Pca2₁ Hf0.5Zr0.5O2 with 3.12% Sc on cation sites and 1.56% H on anion sites, unstressed, one Zr16Hf15ScO63H SQS, uniform polarization inversion, polar → tetragonal → reversed polar by LDA (remark: not checked against measurements) => energy barrier to polarisation reversal, ΔEb 54.5 meV per formula unit, energy of the switched state referenced to the as-built state, dopants staying on the same sites 4.0 meV per formula unit, Psp (half the switching charge along c) 55.2 μC/cm2
wurtzite GaN alloyed with Ca and Ti at 16.7% and 16.7% of the cation sites, respectively, (0001) film, 0% biaxial strain, one Ga32Ca8Ti8N48 SQS, lowest-barrier unconstrained switching path found, 48 f.u. by HSE06 on r2SCAN+rVV10 geometries (remark: not checked against measurements) => energy barrier to polarisation reversal, ΔEb 68.9 meV per formula unit
polar orthorhombic (Pca21) HfO2 with Y on 12.5% of the cation sites and compensating vacancies on 3.12% of the O sites, (001) thin film, in-plane biaxial strain 0%, one Hf28Y4O62 quasirandom supercell, homogeneous ferroelectric switching with the path passing through the tetragonal polymorph by r2SCAN+rVV10 (remark: not checked against measurements; the tetragonal structure is distorted) => energy barrier to polarisation reversal, ΔEb 40.4 meV per formula unit, energy of the switched state referenced to the as-built state, dopants staying on the same sites 36.9 meV per formula unit, Psp (half the switching charge along c) 37.5 μC/cm2
N/H anion-codoped Pca21 HfO2, N on 1.56% and H on 1.56% of the anion sublattice, stress-free Hf32O62NH supercell, uniform ferroelectric switching through the tetragonal phase by HSE06 on r2SCAN+rVV10 geometries (remark: not checked against measurements) => energy barrier to polarisation reversal, ΔEb 76.7 meV per formula unit
wurtzite GaN with Mg on 6.25% of the cation sites and Mo on 2.08% of the cation sites, stress-free, one quasi-random Ga44Mg3MoN48 cell, lowest unconstrained path found for polarization reversal in 48 formula units by r2SCAN+rVV10 (remark: not checked against measurements) => energy barrier to polarisation reversal, ΔEb 107.1 meV per formula unit
wurtzite GaN with Lu on 33.3% of the cation sites, (0001) film at +3% biaxial strain, one quasi-random Ga32Lu16N48 cell, lowest unconstrained path found for polarization reversal in 48 formula units by HSE06 on r2SCAN+rVV10 geometries (remark: not checked against measurements) => energy barrier to polarisation reversal, ΔEb 57.0 meV per formula unit
wurtzite AlN alloyed with Mg and Hf at 8.33% and 8.33% of the cation sites, respectively, (0001) thin film, in-plane biaxial strain -3%, one Al40Mg4Hf4N48 quasirandom supercell, homogeneous ferroelectric switching along the path through the planar h-BN-like configuration by PBEsol (remark: not checked against measurements) => energy barrier to polarisation reversal, ΔEb 525.3 meV per formula unit, energy of the switched state referenced to the as-built state, dopants staying on the same sites 6.6 meV per formula unit, Psp (half the switching charge along c) 140.1 μC/cm2
polar orthorhombic (Pca21) ZrO2, (101) film, biaxial strain ε = +2%, uniform switching, oxygen passing through the cation planes via the Pbcm structure by r2SCAN (remark: not checked against measurements) => energy barrier to polarisation reversal, ΔEb 175.0 meV per formula unit, Psp (half the switching charge along c) 72.2 μC/cm2
Sr/Nb co-substituted Pca2₁ HfO2 (Sr on 3.12% of cation sites, Nb on 6.25% of cation sites), stress-free, one Hf29Nb2SrO64 SQS, most favourable unconstrained ferroelectric reversal path identified in a cell of 32 f.u. by PBEsol (remark: not checked against measurements) => energy barrier to polarisation reversal, ΔEb 55.9 meV per formula unit
wurtzite AlN with Ca on 8.33% of the cation sites and Zr on 8.33% of the cation sites, (0001) film at 0% biaxial strain, one quasi-random Al40Ca4Zr4N48 cell, lowest unconstrained path found for polarization reversal in 48 formula units by PBEsol (remark: not checked against measurements) => energy barrier to polarisation reversal, ΔEb 74.7 meV per formula unit
polar orthorhombic (Pca21) HfO2 with Sc on 6.25% of the cation sites and compensating vacancies on 1.56% of the O sites, (111) thin film, in-plane biaxial strain -3%, one Hf30Sc2O63 quasirandom supercell, homogeneous ferroelectric switching with the path passing through the tetragonal polymorph by r2SCAN+rVV10 (remark: not checked against measurements) => energy barrier to polarisation reversal, ΔEb 38.7 meV per formula unit, energy of the switched state referenced to the as-built state, dopants staying on the same sites 0.7 meV per formula unit, Psp (half the switching charge along c) 54.6 μC/cm2, projection of the spontaneous electric polarisation onto the film normal 32.9 μC/cm2
Ca-doped wurtzite ZnO with Ca on 41.7% of cation sites, fully relaxed, one Zn28Ca20O48 SQS, uniform switching through the layered hexagonal (P6_3/mmc) structure by r2SCAN (remark: not checked against measurements) => energy barrier to polarisation reversal, ΔEb 33.3 meV per formula unit, energy of the switched state referenced to the as-built state, dopants staying on the same sites -6.6 meV per formula unit, Psp (half the switching charge along c) 55.9 μC/cm2